Simulation summary

[r²SCAN+rVV10] ordered CdTe₀.₅Se₀.₅ (I4̄2d): volume = 31.4 Å³/atom
[r2SCAN] CePtSi₂(150) slab (Cmcm): surface energy = 1.36 J/m2
[r²SCAN+rVV10] ordered Hg₀.₇₅Zn₀.₂₅S (I4̄2m): bulk modulus = 66 GPa
[r²SCANh] AgCuMg₂₈Al₂O₃₂ (Cmmm): volume = 9.3 Å³/atom